Q: What does r²SCAN+rVV10//rev-vdW-DF2 give for the reaction MoO2(acac)2(g) + chd(g) → Mo(s) + C6H6(g) + 4 CH3CHO(g) + 2 CO(g) (acac: acetylacetonate, chd: 1,3-cyclohexadiene) (remark: this method missed its lab check, putting depositions too far uphill)?
A: The electronic energy of reaction is 5.72 eV, the ΔG_rxn (200 °C, each gas at 1 bar) is 1.32 eV, the ΔG_rxn (300 °C, each gas at 1 bar) is 0.49 eV and the ΔG_rxn (400 °C, each gas at 1 bar) is -0.32 eV.

Task: estimate the rev-vdW-DF2 result for the reaction Ru(EtCp)(dmpd)(g) + 4 CH3CH(CH3)OH(g) → Ru(s) + 4 CH3C(CH3)O(g) + 7 C2H4(g) (dmpd: 2,4-dimethylpentadienyl) (remark: this method missed its lab check, putting depositions too far uphill).
Answer: electronic energy of reaction 5.29 eV, ΔG_rxn (200 °C, each gas at 1 bar) -0.56 eV, ΔG_rxn (300 °C, each gas at 1 bar) -1.63 eV and ΔG_rxn (400 °C, each gas at 1 bar) -2.69 eV

Task: estimate the r²SCAN+rVV10//rev-vdW-DF2 result for the reaction Rh(CH2CHCH2)3(g) + 6 chd(g) → Rh(s) + 6 C6H6(g) + 3 CH3CHCH2(g) + 9/2 H2(g) (chd: 1,3-cyclohexadiene) (remark: this method missed its lab check, putting depositions too far uphill).
Answer: electronic energy of reaction -2.76 eV, ΔG_rxn (200 °C, each gas at 1 bar) -7.82 eV, ΔG_rxn (300 °C, each gas at 1 bar) -8.67 eV and ΔG_rxn (400 °C, each gas at 1 bar) -9.53 eV